Computed values

DFT (r2SCAN) predicts that LaPtAuSn2 [P21/m] has a Re(ε) at 633 nm of 1.3 and an imaginary part of the dielectric function at 633 nm of 17.
DFT (r2SCAN) predicts that monoclinic SrAu₉Al₃ [C2/m, No. 12] has a Re(ε) at 633 nm of -15 and an imaginary part of the dielectric function at 633 nm of 15.
DFT (r2SCAN) gives Sr3Pd3Zn [Cmcm] a Re(ε) at 633 nm of -3.0 and an imaginary part of the dielectric function at 633 nm of 9.7.
r2SCAN+rVV10 gives monoclinic WTe₂ (tungsten(IV) telluride) [C2/m, No. 12] a Re(ε) at 633 nm of 13 and an imaginary part of the dielectric function at 633 nm of 6.6.
DFT (r2SCAN) predicts that rhombohedral ScAu₄ZnAl₂ [R3̄m, No. 166] has a Re(ε) at 633 nm of -9.8 and an imaginary part of the dielectric function at 633 nm of 15.
DFT (r2SCAN) predicts that tetragonal Nb₅Te₄ [I4/m, No. 87] has a Re(ε) at 633 nm of 3.9 and an imaginary part of the dielectric function at 633 nm of 18.
DFT (r2SCAN) gives W2Co [I4/mcm] a Re(ε) at 633 nm of 11 and an imaginary part of the dielectric function at 633 nm of 32.
DFT (r2SCAN) gives hexagonal BaSi₂ (barium silicide) [P6/mmm, No. 191] a Re(ε) at 633 nm of -4.0 and an imaginary part of the dielectric function at 633 nm of 4.8.
r2SCAN+rVV10 predicts that triclinic Ba₂In₂Sb₂P [P1̄, No. 2] has a Re(ε) at 633 nm of 4.7 and an imaginary part of the dielectric function at 633 nm of 12.
DFT (r2SCAN) gives tetragonal Zr₂AuGa₂ [P4/mbm, No. 127] a Re(ε) at 633 nm of 7.4 and an imaginary part of the dielectric function at 633 nm of 21.
DFT (r2SCAN) gives rhombohedral Ti₂CSb [R3̄m, No. 166] a Re(ε) at 633 nm of -3.8 and an imaginary part of the dielectric function at 633 nm of 20.
DFT (r2SCAN) predicts that Zr10Al3Sb3 [P-62m] has a Re(ε) at 633 nm of 3.1 and an imaginary part of the dielectric function at 633 nm of 22.